Calculations on Mg on the Sc sublattice at the Σ5 (210)[001] symmetric tilt GB of Cu3Au-type Al3Sc (segregation site: most open Sc, boundary area per solute atom = 1.12 nm²) with DFT-r2SCAN (remark: not checked against measurements) yield a bulk-to-segregation-site energy difference for the solute, substitutional in bulk Al3Sc as reference (negative = exothermic segregation) of -0.45 eV. With transition-state theory on rev-vdW-DF2//r²SCAN+rVV10, we obtain for the reaction PH3 → PH2* + H* (with the H going to the surface's O, opening one of the surface's Si-O bonds) on amorphous SiO2 with 4.1 OH per nm² (1.45 nm² cell, gas at 10 Pa) (remark: this method missed its lab check on sticking probabilities; one patch of a glass that a learned potential made; the slab has a lower form) an Arrhenius activation energy of the reaction from the adsorbed state at 250 °C of 2.25 eV, a lg(k/s⁻¹) for the reaction starting from the adsorbed state, 250 °C of -9.9, a base-10 logarithm of the reverse rate coefficient in s⁻¹ at 250 °C of 2.5 and a log10 of the site-normalised forward rate (s⁻¹) at 250 °C, reverse step neglected of -16.6. With DFT-HSE06, we obtain for Cu incorporated on the Hf sublattice in baddeleyite-type hafnium(IV) oxide (charge 0, spin 1/2, about C1 symmetry, nucleus: O with 2 Hf at 2.06 to 2.09 Å and 1 O at 2.35 Å, with the most spin) (remark: a lower, rearranged state exists) a Fermi contact hyperfine coupling a_iso of ¹⁷O of -45.8 MHz, an axial component of the ¹⁷O hyperfine tensor, (A∥ − A_iso)/2 of -119 MHz, an eQV_zz/h at the ¹⁷O nucleus of -13.1 MHz, an asymmetry parameter η of 0.27, a net unpaired spin inside the atomic Voronoi polyhedron of 0.775 electrons and a PAW-sphere s spin population of the atom of 0.011 electrons. Calculations on the band of the symmetric Si-C stretch of CH3 bonded to Si (one mode per cell) at the reacting site after the step Si-H* + SiMe3(NMe2) → Si-SiMe3* + HNMe2 on H-terminated 4H-SiC(0001) (one H per surface Si atom) (A_cell = 1.0 nm²) with r²SCAN+rVV10 (remark: the product may have lower forms) yield a d_avg of the bonds involved in the stretching mode of 1.882 Å, a Cartesian force constant of the bonded pair projected onto the bond axis of 13.3 eV/Å² and a share of the assigned vibration in the band of 79 %. Calculations on Zr substituting for Hf at the 180° domain wall on (100) in ferroelectric orthorhombic (Pca2_1) Hf0.5Zr0.5O2 (with the tetragonal pattern reversed and the polar layers in register, cations ordered in planes that alternate along c, charge 0, defect at (0, 0, 0) of the non-polar parent's cell, one defect per 51 Å² of wall) with r²SCAN+rVV10 (remark: not checked against measurements) yield a defect-to-DW binding energy (positive means attraction) of 0.034 eV and a magnitude of the defect energy difference between the two domains of 0.000 eV. Calculations on gaseous Sb(OEt)3 (name: triethoxoantimony) with ωB97M-V//ωB97X-D3(BJ) yield a Sb 5p component of the MO hosting the attached electron after geometry relaxation of the anion of 76 %, an O 2p component of the MO hosting the attached electron after geometry relaxation of the anion of 19 % and a r_rms (added-electron orbital, anion at its optimized geometry) of 1.9 Å. With harmonic transition-state theory on optB88-vdW//rev-vdW-DF2, we obtain for the elementary step BH2N(CH3)2* + * → N(CH3)2* + BH2* on Mo(111) (remark: the same calculation in rev-vdW-DF2 missed its lab check on barriers) a lg(k_fwd/s⁻¹) at 200 °C of 8.0, a lg(k_fwd/s⁻¹) at 300 °C of 9.0, a lg(k_fwd/s⁻¹) at 400 °C of 9.7, a log10 of the reverse rate constant in s⁻¹ at 300 °C, per site at unit coverages of 5.2 and a log10 γ at 300 °C, γ = reaction probability per gas-surface collision of 0.0. Calculations on HCOOH on an initially clean (10-10) surface of AlN (1.08 intact molecules per nm²) with HSE06-D3//r²SCAN+rVV10 (remark: not checked against measurements; at best metastable, as a reacted form is lower in r2SCAN+rVV10) yield an energy of adsorption, negative when adsorption is favorable of -2.57 eV.